revPBE run on orthorhombic NiPtRuSi₆ [Imm2, #44] (remark: doubtful: it includes the strain energy of another functional's geometry) finished: ΔEf = -0.3 eV per atom